DFT results

| Formula | Space group | System | Functional | Remark | Result |
|---|---|---|---|---|---|
| monoclinic HfO₂ | P2₁/c | Rh-for-Hf substitution (RhHf), M_tot = 3 μ_B at q = +2, M_tot = 2 μ_B at q = +1 | DFT (r2SCAN) | the same atoms are lower as another defect; the spin is unsure; one charge would lose its carrier to a band; such values missed their lab check | effective vibrational energy ħΩ of the charge +2 state along the +2/+1 configuration coordinate 26 meV; relaxation energy in charge state +1, from the equilibrium geometry of charge state +2 0.54 eV; S (q = +1, from the q = +2 geometry) 12; effective vibrational energy ħΩ of the charge +1 state along the +2/+1 configuration coordinate 30 meV; emission bandwidth at 0 K for electron capture by a center of charge +2 0.43 eV |
| beta-N₄Si₃ | P6₃/m | Ga-for-Si substitution (GaSi), M_tot = 1 μ_B at q = 0, M_tot = 0 μ_B at q = -1 | hybrid DFT (HSE06) | such values missed their lab check | effective vibrational energy ħΩ of the charge 0 state along the 0/-1 configuration coordinate 52 meV; relaxation energy in charge state -1, from the equilibrium geometry of charge state 0 0.87 eV; S (q = -1, from the q = 0 geometry) 12; effective vibrational energy ħΩ of the charge -1 state along the 0/-1 configuration coordinate 63 meV; emission bandwidth at 0 K for electron capture by a center of charge 0 0.62 eV |